Calculated properties

- Rh-Pd compound Rh₂Pd (P3̄m1, trigonal): PET-OMat-S (machine-learned potential) E_form 0.04 eV atom⁻¹
- molybdenum tungsten iridium germanide MoWIr₆Ge₈ (R3, rhombohedral), under an applied pressure of 16 GPa: DFT-LDA electronic density of states near the Fermi level (within about 0.4 eV) 0.527 states/eV per atom
- tin ditelluride (I4/mcm, tetragonal): hybrid DFT (HSE06) volume 31.6 Å^3/atom
- silver metasilicate (P2₁2₁2₁, orthorhombic), +1.5% (001) biaxial strain, out-of-plane dimension fixed: B3LYP theoretical minimum direct band gap 2.434 eV
- lanthanum ruthenium silicide La₃RuSi (Pm3̄m, cubic): PET-OMAD-S (machine-learned potential) (remark: without LO-TO splitting) ω_max(Γ) 119 cm^-1
- tetragonal barium peroxide (I4/mmm, tetragonal): DFT (PBEsol) Voigt–Reuss–Hill shear modulus 39.20 GPa, Young's modulus (Voigt–Reuss–Hill average) 101.0 GPa, elastic constant C11 139.4 GPa, elastic constant C12 71.55 GPa, elastic constant C13 36.80 GPa
- Mg6BiSbN (F-43m), +3% biaxial strain in the (001) plane, other dimensions held: PET-OMat-S (machine-learned potential) energy difference ΔE with respect to the unstrained lattice 10.67 meV/atom, avg. in-plane stress (+ = tension) 2.622 GPa
- In₃Al₂BAs₆ (P3m1, trigonal): DFT (r2SCAN) calculated density 4.919 g/cm³, average nearest-neighbor distance ⟨dNN⟩ 2.425 angstrom, lattice parameter a 4.076 angstrom, unit-cell edge length c 20.14 angstrom, average distance from the As site to the atoms in its nearest-neighbour shell 2.498 angstrom
- Sc₃Se₂S₂ (C2/m, monoclinic), +2% [010] uniaxial strain, lateral dimensions fixed: DFT (PBEsol) electronic density of states near the Fermi level (within about 0.2 eV) 0.448 states/eV per atom, energy difference ΔE with respect to the unstrained lattice 2.987 meV/atom, axial stress under uniaxial loading (tensile positive) 2.330 GPa
- strontium tin titanium oxide SrSn₃Ti₄O₁₂ (Amm2, orthorhombic): DFT (PBEsol) theoretical minimum direct band gap 1.187 eV
- Tm-Pd-Pt-Bi compound Tm₂PdPtBi₂ (P4̄m2, tetragonal): DFT (PBEsol) (remark: doubtful: the average over energy may be far from the value at the Fermi level itself, and can even change the other way) electronic density of states near the Fermi level (within about 0.2 eV) 3.301 states/eV per atom
- graphite (C) (P63/mmc): hybrid DFT (HSE06) theoretical band-gap energy 0.00 eV; vs measured: band gap 0.0 eV (graphite, 0 K)